V_O with added H near the a-SiO2/a-InGaZnO4 interface, distance from interface 1 into the amorphous InGaZnO4: 6.4 Å; hybrid DFT (HSE06) (remark: one site in one model; a nearby site is lower; a lower state of another sort isn't counted; a lower structure may be missing; the passivant doesn't stay bonded at the defect; includes a wider rearrangement of the stack; an unsure charge correction; not checked against measurements); H binding energy with EF at the valence band edge of a-InGaZnO4 (free-atom reference, positive = bound) 6.33 eV; energy released on binding a free H atom, with the Fermi level at mid-gap of amorphous InGaZnO4 5.01 eV; binding energy Eb referenced to an isolated H atom, positive for a bound state, for the Fermi level at the conduction band minimum of amorphous InGaZnO4 3.70 eV
Al_In with added H near the a-HfO2/a-In3GaZn2O8 interface, distance from interface 1 into the amorphous In3GaZn2O8: 1.5 Å; hybrid DFT (HSE06) (remark: one site in one model; includes a wider rearrangement of the stack; the passivant doesn't stay bonded at the defect; not checked against measurements); H binding energy with EF at the valence band edge of a-In3GaZn2O8 (free-atom reference, positive = bound) 4.24 eV
V_O with added H near the a-Al2O3/a-InGaZnO4 interface, distance from interface 1 into the amorphous InGaZnO4: 2.4 Å; hybrid DFT (HSE06) (remark: one site in one model; a nearby site is lower; a lower state of another sort isn't counted; a lower structure may be missing; the passivant doesn't stay bonded at the defect; includes a wider rearrangement of the stack; not checked against measurements); H binding energy with EF at the valence band edge of a-InGaZnO4 (free-atom reference, positive = bound) 6.03 eV; energy released on binding a free H atom, with the Fermi level at mid-gap of amorphous InGaZnO4 4.72 eV; binding energy Eb referenced to an isolated H atom, positive for a bound state, for the Fermi level at the conduction band minimum of amorphous InGaZnO4 3.41 eV
N on O's site with added H near the interface of amorphous Al2O3 on bixbyite In2O3(001), 7.2 Å into the bixbyite In2O3 from interface 1; DFT (r2SCAN) (remark: one site in one model; includes a wider rearrangement of the stack; the passivant doesn't stay bonded at the defect; not checked against measurements); binding energy Eb referenced to an isolated H atom, positive for a bound state, with the defect charge unchanged at +3 3.71 eV; E_bind referenced to a free H atom (Fermi energy at the VBM of bixbyite-phase In2O3, positive if favorable) 3.71 eV
Sn on Ga's site with added H near the interface of amorphous Al2O3 on amorphous InGa3Zn2O8, 6.3 Å into the amorphous InGa3Zn2O8 from interface 1; hybrid DFT (HSE06) (remark: one site in one model; not checked against measurements); binding energy Eb referenced to an isolated H atom, positive for a bound state, with the defect charge unchanged at +1 1.15 eV
V_O with added H near the a-Al2O3/a-In3GaZn2O8 interface, distance from interface 1 into the amorphous In3GaZn2O8: 0.4 Å; hybrid DFT (HSE06) (remark: one site in one model; not checked against measurements); binding energy Eb referenced to an isolated H atom, positive for a bound state, with the defect charge unchanged at +1 3.49 eV